| compound | symmetry | case | theory | remark | result |
|---|---|---|---|---|---|
| amorphous In-Ga-Zn oxide (In:Ga:Zn = 2:3:1) | - | O atom (bonded to 3 Ga; 3.26 Å from the defect) at an O vacancy (charge 0; the missing O was bonded to 2 In, 1 Ga and 1 Zn; nearest metals Zn at 1.4 Å, In at 1.8 Å, In at 2.3 Å, Ga at 2.7 Å and Ga at 3.8 Å) | r2SCAN | not checked against measurements; a learned potential made the glass; with the core hole its sign may differ | initial-state O 1s binding-energy shift (relative to its element's mean in the defect-free film) 0.75 eV; initial-state O 1s binding-energy shift (relative to the same atom without the defect) 0.00 eV |
| gas-phase dissociative ionization e⁻ + Mg(SiMe3)Cl → MgCl⁺ + SiMe3 + 2 e⁻ | - | - | r2SCAN-D4//ωB97X-D3(BJ) | not checked against measurements | thermochemical threshold energy at 0 K 9.97 eV |
| AlCTi2 | P63/mmc | one F atom captured by the Ti monovacancy, F coordinated by 3 Ti, one Al displaced from its lattice site onto the Ti sublattice, vacancy formation energy included, F from HF releasing H2, elemental Ti reference | RPBE on rescaled r2SCAN geometries | not checked against measurements | solution energy (without zero-point energy) 2.55 eV; solution energy (with zero-point energy from r2SCAN) 2.49 eV |
| wurtzite-phase Al0.67Sc0.33N in which 4.17% of the anions are replaced by carbon and 4.17% by oxygen | - | stress-free, single Al32Sc16C2N44O2 special quasirandom structure, lowest-barrier path found without constraints for polarization reversal in 48 formula units | r2SCAN+rVV10 | not checked against measurements | switching barrier 66.5 meV per formula unit |
| superlattice of alternating (111) layers of perovskite CaTiO3 and CaZrO3 | - | period of 2 + 2 cation planes, relaxed to zero stress | PBEsol | not checked against measurements | energy relative to 0.5 perovskite CaTiO3 + 0.5 perovskite CaZrO3 71.6 meV per formula unit |
| amorphous-phase Ru54Al36O10 | - | melt-quenched, frozen ions | PBEsol + Kubo-Greenwood | the same calculation in r2SCAN missed its lab check on glasses; its elements have begun to separate, so it may depend on the cell's size; a learned potential made the glass | residual resistivity 198 μΩ cm |
| the reaction Co(acac)3* → Co(CH3C(O)CHC(CH2)O)(acac)2* + H* on Si-terminated CoSi2(111) precovered with 5.4 Cl per nm² | - | 1.49 nm² cell, acac: acetylacetonate | RPBE//rev-vdW-DF2 | - | energy of the transition state less that on the clean surface, both relative to the gas 0.60 eV |
| rutile TiO2 supercell (16 formula units) containing 1 interstitial Li plus 1 In substituting for Ti | - | lowest-energy configuration in the search, zero-stress geometry, symmetry P1, a ≤ b along the parent rutile axes | r2SCAN+rVV10 | this method missed its lab check; the rutile cell can't hold a distortion that may lower it; undoped rutile TiO2 comes out much too soft | soft-mode frequency along a 60 cm-1; soft-mode frequency along b 60 cm-1; soft-mode frequency along c 180 cm-1; soft-mode share of the ionic permittivity along a 0.21; soft-mode share of the ionic permittivity along b 0.25; soft-mode share of the ionic permittivity along c 0.21 |
| amorphous In-Zn oxide (In:Zn = 1:2) | - | O atom (bonded to 2 In and 2 Zn; 2.90 Å from the defect) at an O vacancy holding one H (charge -1; as H on metal; the missing O was bonded to 4 Zn; nearest metals Zn at 1.6 Å, Zn at 1.6 Å, Zn at 1.8 Å, Zn at 2.1 Å and Zn at 3.3 Å) | HSE06 on r2SCAN geometries | such values missed their lab check; a learned potential made the glass; it may ionize in a larger cell; metals trap two of the electrons, and in HSE06 such forms are almost never as stable as charge +1 | quadrupole coupling C_Q of ¹⁷O -1.77 MHz |
| magnesium oxide | - | Ti substitutional on Mg neighboring a B substitutional on Mg, charge +1, spin 1, about C1 symmetry, nucleus: Ti with 6 O at 2.08 to 2.25 Å, part of the defect and with the most spin | PBEsol on HSE06 geometries | not checked against measurements | quadrupole coupling eQVzz/h of ⁴⁷Ti -18.7 MHz |
| amorphous SiBCN (hydrogen content 8 at.%, cell composition Si28B24N54C8H10) | - | reaction Si-N + CH3OH → Si-OCH3 + H-N of one molecule with one Si-N bond, minimum from a search over such bonds | r2SCAN on r2SCAN+rVV10 geometries | the same calculation in r2SCAN+rVV10 missed its lab check on reaction energies; the glass is a bond-switching model; this glass's gap and easiest reactions may be those of defects | reaction energy (from the free gas and the empty glass, negative if favourable) -1.87 eV |
| aqueous reaction Al(OH)2(H2O)-OSi(OH)3 + HF (Al–O cleavage, Al silicate cluster model) | - | 3 additional explicit H₂O, etchant at 1 mol L⁻¹, path starting with binding of the new group at the metal center | ωB97M-V/C-PCM//B3LYP-D4 | this method missed its lab check; the metal has fewer neighbors than in many solids, so may react far more easily than its film; the metal may hold too few waters; ωB97M-V's barriers on metals are below measured ones; forms with a further bridge, which can be much lower, were left out | log10 of the Eyring rate per bond in s⁻¹ (25 °C, 1 mol/L of etchant) 4.3 |
| gaseous ZnH(NiPr2) | - | name: (diisopropylamido)hydridozinc | G0W0@ωB97X-D3(BJ)//ωB97X-D3(BJ) | not checked against measurements | binding energy of occupied level 2 (counted from the highest, with levels of like energy grouped) 10.4 eV; binding energy of occupied level 3 (counted from the highest, with levels of like energy grouped) 11.7 eV; binding energy of occupied level 4 (counted from the highest, with levels of like energy grouped) 11.7 eV; binding energy of occupied level 5 (counted from the highest, with levels of like energy grouped) 12.0 eV; binding energy of occupied level 6 (counted from the highest, with levels of like energy grouped) 12.5 eV; binding energy of occupied level 7 (counted from the highest, with levels of like energy grouped) 12.6 eV |
| the reactant complex of the gas-phase ligand exchange HfHCl3 + BH3 → HfH2Cl2 + BH2Cl | - | singlet | ωB97M-V//ωB97X-D3(BJ) | not checked against measurements | enthalpy at 298 K relative to the separated reactants -206.3 kJ/mol |
| oxidation of the Ge–Si bond in Ge(SiH3)2(OH)-SiH3 (a cluster model of SiGe) by aqueous H2O2 in the presence of NH3 | - | 3 additional explicit water molecules, 1 M preassociated etchant, stepwise oxidation | LC-ωPBE-D3(BJ)/SMD//B3LYP-D4 | this method missed its lab check; ωB97M-V's barriers for Ge and SiGe are far above those from measured etch rates | Gibbs energy barrier at 25 °C (largest rise from the reactants or any minimum reached first) 80.2 kJ/mol; log10 of the Eyring rate per bond in s⁻¹ (25 °C, 1 mol/L of preassociated etchant) -1.3 |
| indium gallium zinc oxide | R3m | Ge substitutional on Zn, ordered model, q = +2, n_def = 1×10²⁰ cm⁻³, without phonon-carrier scattering | r2SCAN + T-matrix and Boltzmann transport | this method missed its lab check on dopants that give free carriers; the defect's scattering is probably a little low; the real, disordered material conducts heat much less well | mean phonon-defect scattering rate from the force-constant change alone (0.5 THz) 0.020 ns⁻¹; mean phonon-defect scattering rate from the force-constant change alone (1 THz) 0.48 ns⁻¹; mean phonon-defect scattering rate from the force-constant change alone (1.5 THz) 4.1 ns⁻¹ |
| indium zinc oxide (amorphous, 5 In per 1 Zn) | - | O atom (neighbours In at 2.11 Å (which has 5 O), In at 2.16 Å (5 O), In at 2.18 Å (6 O), In at 2.49 Å (6 O); 3.35 Å from the defect) at an O vacancy with one H 2.8 Å away (charge -1; as H on metal; the missing O was bonded to 2 In and 1 Zn; the metals nearest to the vacant site are In at 1.8 Å, Zn at 1.9 Å, In at 2.5 Å, Zn at 2.7 Å and In at 3.6 Å) | r2SCAN | such values missed their lab check; a learned potential made the glass; it may ionize in a larger cell; metals trap two of the electrons, and in HSE06 such forms are almost never as stable as charge +1 | quadrupole coupling C_Q of ¹⁷O -2.01 MHz; field-gradient asymmetry η 0.70 |
| zinc-blende ZnS(110), with one H2S for each top Zn, a third of them split into SH and H | - | band of the S-H stretch of hydrogen-bonded SH2 bonded to Zn (the lower in wavenumber of 2 such; one mode per cell) at the reacting site after the step S-H* + SiMe3(NMe2) → S-SiMe3* + HNMe2, 1.2 nm² cell | PBEsol | the product may have lower forms | harmonic wavenumber 1244 cm-1 |
| Si2H6(ads) on I-precovered Mo(110) with an I areal density of 5.3 × 10^14 cm⁻² | - | surface cell area 1.12 nm² | RPBE//rev-vdW-DF2 | the same calculation in rev-vdW-DF2 missed its lab check on clean surfaces; an adsorbed state may be short-lived; only a state on top of the layer, and a chemisorbed one may have been missed; it may split as it lands | adsorption energy (negative if bound) 0.16 eV |
| single H atom bound to the Al/Ir-terminated IrAl(110) slab already bearing 7.8 Cl adatoms per nm² | - | surface cell area 1.02 nm² | optB88-vdW//rev-vdW-DF2 | the same calculation in rev-vdW-DF2 missed its lab check on clean surfaces | formation energy (against H2(g)) -0.22 eV; change in adsorption energy from the clean surface (positive if weaker) 0.36 eV |
| α-cristobalite SiO2(101) with 4.9 single silanols per nm² | - | band of the rock of CH3 bonded to Si (the highest in wavenumber of 3 such; 3 modes per cell) at the reacting site before the step O-SiMe3* + GaMe3 → O-GaMe2* + SiMe4 (earlier: SiMe3(NMe2) binds at O-H and loses NMe2 as HNMe2), 1.6 nm² cell | r2SCAN+rVV10 | such values missed their lab check in r2SCAN+rVV10 | harmonic wavenumber of the band's lowest mode 852 cm-1; harmonic wavenumber of the band's highest mode 876 cm-1; harmonic wavenumber (as seen by a field normal to the surface) 875 cm-1; harmonic wavenumber (as seen by a field parallel to the surface) 855 cm-1 |
| interstitial hydrogen in amorphous Ga2O3 | - | - | HSE06 (relaxed in HSE06) + transition-state theory with r2SCAN prefactors | a learned potential made the glass; the activation energy is too high, to judge by measurements | standard deviation over samples of the activation energy of the defect's diffusivity (charge +1, 100 to 400 °C) 0.21 eV |
| gallium zinc oxide (amorphous, 1 Ga per 2 Zn) | - | O atom (bonded to 1 Ga and 2 Zn; 2.94 Å from the defect) at an O vacancy holding one H (charge +1; as H on metal; the missing O was bonded to 1 Ga and 3 Zn; nearest metals Ga at 1.7 Å, Zn at 2.2 Å, Zn at 2.3 Å, Zn at 2.6 Å and Zn at 3.4 Å) | LAK on r2SCAN geometries | such values missed their lab check; a learned potential made the glass | quadrupole coupling C_Q of ¹⁷O 4.37 MHz |
| monoclinic hafnia | - | Ti substitutional on Hf neighboring a Si substitutional on Hf, charge -1, spin 1/2, about C1 symmetry, nucleus: O with 1 Ti at 2.07 Å and 3 Hf at 2.17 to 2.26 Å, 2.07 Å from the atom with the most spin | r2SCAN on HSE06 geometries | the sign means little, as η is near 1 | quadrupole coupling eQVzz/h of ¹⁷O 0.74 MHz |